Simulation summary

With r2SCAN, we obtain for an O atom (bonded to 1 In, 1 Ga and 1 Zn; 3.75 Å from the defect) at interstitial H (charge -1; as H on metal; nearest metals Zn at 1.6 Å, Ga at 1.9 Å, Ga at 3.0 Å, Ga at 3.1 Å and Ga at 3.2 Å) in amorphous phase of In-Ga-Zn-O with 1:2:1 cation stoichiometry (remark: such values missed their lab check; a learned potential made the glass; usually not the lowest form at this charge) a ¹⁷O C_Q of 6.11 MHz and a quadrupolar asymmetry of 0.38.

With r2SCAN, we obtain for Ga-substituted Si3Ge (P-4m2, 0.694% of Si atoms replaced, dopant density 2.5×10²⁰ cm⁻³) (ordered alloy, periodic neutral dopants, site beside 2 Si and 2 Ge, undoped r2SCAN lattice, site symmetry mm2, no SOC) (remark: not checked against measurements; another form is close in energy, and other methods may prefer it) a valence band maximum relative to the Fermi level in the undoped crystal with the same hole density and a uniform neutralising background of 0.147 eV.

With LAK on r2SCAN geometries, we obtain for an O atom (bonded to 2 In and 1 Ga; 3.51 Å from the defect) at interstitial H (charge +1; as a hydroxyl; nearest metals Zn at 2.4 Å, Ga at 2.5 Å, In at 2.6 Å, In at 2.8 Å and In at 2.9 Å) in amorphous phase of In-Ga-Zn-O with 4:1:1 cation stoichiometry (remark: such values missed their lab check; a learned potential made the glass) a ¹⁷O C_Q of 4.14 MHz.

Calculations on an O atom (bonded to 4 Zn; 3.85 Å from the defect) at interstitial H (charge -1; as H on metal; nearest metals Zn at 1.8 Å, In at 2.0 Å, Zn at 2.8 Å, Zn at 3.0 Å and In at 3.0 Å) in amorphous indium-zinc oxide (1:2 In:Zn) with HSE06 on r2SCAN geometries (remark: such values missed their lab check; a learned potential made the glass; usually not the lowest form at this charge; the sign means little, as η is near 1) yield a ¹⁷O C_Q of 2.01 MHz.